Task: estimate the PET-OMat-S (machine-learned potential) result for Ce2RuFeSi2 [P-4m2].
Answer: formation energy -0.66 eV/atom